Calculated properties

## Hg₄SSe₂Te (Pm, No. 6)
PET-OMat-S (machine-learned potential) results
E_f: -0.15 eV per atom

## Sc2O2Se (I-4m2)
DFT-PBE results
bulk modulus B: 115 GPa